DFT results

compound & symmetry & case & theory & remark & result \\
\hline
In$_2$IrBa(110) slab & Cmcm & 4.1 Å film & HSEsol+SOC & - & theoretical bandgap energy 0.0 eV \\
PbLiCsSe$_2$(001) slab & C2/m & 9.8 Å film & r²SCAN & - & valence band maximum below the vacuum level 3.9 eV \\
Cd$_4$SiGeSe$_8$ & Amm2 & - & MACE-MPA-0+D3(BJ) (machine-learned potential) & - & average volume per atom 28 Å^3/atom \\
Pt$_3$Se$_4$Te$_2$ & - & atomically thin sheet & HSE & doubtful & electron affinity (EA) 3.8 eV \\
double perovskite AuAgCs$_2$Cl$_6$ & I4/mmm & substitutional Te impurity at the Cl site (next to 1 Ag), 1 in 24 & r²SCAN+D3(BJ) & doubtful & substitution energy E$_{sub}$ 3.0 eV \\
Ir8Pt & I4/mmm & - & SevenNet-l3i5 (machine-learned potential) & - & ΔE$_f$ 0.0 eV/atom \\
SnCr$_6$Nb$_2$ & Immm & - & GGA-PBEsol & - & density of states within about 0.4 eV of the Fermi energy 0.808 states/eV per atom; excess enthalpy over a mechanical mixture of I4/mmm Nb$_8$Sn and I4/mmm Cr$_8$Sn 20.56 meV atom⁻¹ \\
CdRh2O4 & I41/amd & Ir substituting for Rh, 1 in 8 & evGW@r²SCAN & - & theoretical max. energy gap near E$_F$ 1.768 eV; theoretical energy separation between the highest filled and lowest empty states 1.768 eV \\
Ti6MnP2 & P-62m & (10-10) surface, 17.6 Å film & r²SCAN & doubtful & average nearest-neighbor distance 2.483 angstrom; slab thickness between the outermost nuclei 16.24 angstrom; shortest interatomic distance d$_{min}$ 2.338 angstrom \\
BiRhCa(100) slab & Pnma & 14.6 Å film & r²SCAN & - & density of states within about 0.2 eV of the Fermi energy 0.514 states/eV per atom \\
MgNiN & P4/mmm & (110) surface, 6.6 Å film & LDA & doubtful & magnetic moment per atom 0.0 μB/atom \\
SrCaZn2Si2 & P-3m1 & neutral Ca-on-Zn antisite, 24-atom cell, from the pure elements & HSE & doubtful: it includes the strain energy of another functional's geometry & energy of formation 2.0 eV \\
BiPd$_6$Ta & P4/mmm & neutral Ta-site vacancy, 32-atom cell & r²SCAN & - & density of states within about 0.4 eV of the Fermi energy 0.414 states/eV per atom \\
ordered Sn$_{0.125}$Ge$_{0.875}$ & Imm2 & neutral Ge antisite on the Sn site, 32-atom cell & r²SCAN & - & density of states within about 0.4 eV of the Fermi energy 0.049 states/eV per atom \\
fluorite-type platinum dialuminide(311) slab & Fm$\bar{3}$m & 10.7 Å film & BEEF-vdW & doubtful: it includes the strain energy of another functional's geometry & surface energy 1.7 J/m2 \\
Be$_3$MgPo$_4$ & P$\bar{4}$3m & - & r²SCAN & - & average volume per atom 28 Å^3/atom \\